DFT results

Within transition-state theory on optB88-vdW//r2SCAN+rVV10 (no better than guessing on published processes), the initial uptake of (cyclopentadienyl)tris(dimethylamido)hafnium after the inhibitor 2,2,6,6-tetramethyl-3,5-heptanedione (enol) (100 Pa; a layer with a one-molecule gap in each cell wherever it stays) on bare Cu(111) versus amorphous SiO2 with 4.1 OH per nm² (precursor at 10 Pa) (remark: r2SCAN+rVV10 missed its lab check on sticking probabilities; first steps on ideal surfaces, not a film's selectivity; one patch of a glass that a learned potential made; the slab has a lower form; this approach missed its lab check on selectivity; uptake on Cu(111) may be too high; uptake on SiO2 is rough) is found to have a log10 of the uptake rate ratio of Cu(111) to SiO2 at 150 °C of 0.0, a log10 of the uptake rate ratio of Cu(111) to SiO2 at 250 °C of 0.0 and a log10 of the uptake rate ratio of Cu(111) to SiO2 at 350 °C of -1.3.